DFT results

At the GGA-PBE level, Ta4CoNi3Si4 (Pm) shows a mean distance from the Ta site to its 11 nearest neighbours of 2.755 Å.